formula  case  theory  remark  result
F-terminated amorphous HfO2 (6.7 F nm⁻²)  Cl atom (bonded to 2 F, and to O of the surface) of intact adsorbed ClF3, surface coverage 0.84 nm⁻²  HSE06 ΔSCF on r2SCAN+rVV10 geometries  its lab check passed, but had no case like this; one small patch, and a learned potential made the glass; the surface is metastable, as it has a lower form; partly dissociated, with a bond stretched by over 18%; at best metastable, as a reacted form is lower; less sure, as electrons probably drifted into a level that the hole pulls down  BE(Cl 2p3/2) relative to E_vac of the surface prior to adsorption (single-line experimental calibration) 210.30 eV
(101) surface of α-cristobalite SiO2 with a single-silanol density of 4.9 nm⁻²  Cl atom (in C6H18ClSb2Si2; bonded to Sb) of the adsorbed product of the step O-SbCl2* + Sb(SiMe3)3 → O-SbCl(Sb(SiMe3)2)* + SiMe3Cl (earlier: SbCl3 binds at O-H and loses Cl as HCl), surface coverage 0.61 nm⁻²  r2SCAN ΔSCF on r2SCAN+rVV10 geometries  its lab check passed, but had no case like this; the product may have lower forms; less sure, as electrons probably drifted into a level that the hole pulls down  BE(Cl 2p3/2) relative to E_vac of the surface prior to adsorption (single-line experimental calibration) 204.30 eV
bare (111)-oriented iridium surface  Cl atom (in Cl2MoO; bonded to Mo) of the adsorbed product of the step MoO2Cl2 → MoOCl2* + O*, surface coverage 0.98 nm⁻²  RPBE ΔSCF on r2SCAN+rVV10 geometries  its lab check passed, but had no case like this; the product may have lower forms  Cl 2p3/2 core-level binding energy (CLBE, Fermi-level reference, aligned to one measured peak) 198.23 eV
hydroxylated m-ZrO2(-111) slab with 4.5 bridge-bonded OH per nm² of surface  Cl atom (in BCl2; bonded to B, and to Zr of the surface; one of 2 alike) of the adsorbed product of the step O-H* + BCl3 → O-BCl2* + HCl, surface coverage 0.75 nm⁻²  r2SCAN ΔSCF on r2SCAN+rVV10 geometries  its lab check passed, but had no case like this; the product may have lower forms  BE(Cl 2p3/2) relative to E_vac of the surface prior to adsorption (single-line experimental calibration) 203.64 eV
hydroxyl-covered (0001) face of alpha-Al2O3 bearing 15.3 bridged OH groups per square nanometre  Cl atom (bonded to Al; accepting an H bond from O; Cl-Al 2.15 Å; one of 2 alike) of intact adsorbed Al2Cl6, surface coverage 0.73 nm⁻²  HSE06 ΔSCF on r2SCAN+rVV10 geometries  its lab check passed, but had no case like this; partly dissociated, with a bond stretched by over 18%  BE(Cl 2p3/2) relative to E_vac of the surface prior to adsorption (single-line experimental calibration) 202.69 eV
bare Pd(111)  Cl atom (bonded to 3 Pd of the surface) of reacted SiCl4 (split into Cl3Si (on Pd) and Cl (on Pd)), coverage 0.95 per nm²  r2SCAN ΔSCF on r2SCAN+rVV10 geometries  its lab check passed, but had no case like this; other products may be lower  Cl 2p3/2 core-level binding energy (CLBE, Fermi-level reference, aligned to one measured peak) 198.00 eV
bare (101) surface of anatase TiO2  Cl atom (bonded to Ta, and to Ti of the surface; one of 2 alike) of intact adsorbed TaCl5, surface coverage 0.86 nm⁻²  PBEsol ΔSCF on r2SCAN+rVV10 geometries  its lab check passed, but had no case like this  BE(Cl 2p3/2) relative to E_vac of the surface prior to adsorption (single-line experimental calibration) 203.95 eV
bare (10-10) face of AlN  Cl atom (bonded to 2 Al of the surface) of reacted TaCl5 (split into Cl4Ta (on Al and N) and Cl (on Al)), surface coverage 1.08 nm⁻²  HSE06 ΔSCF on r2SCAN+rVV10 geometries  its lab check passed, but had no case like this; other products may be lower  BE(Cl 2p3/2) relative to E_vac of the surface prior to adsorption (single-line experimental calibration) 203.50 eV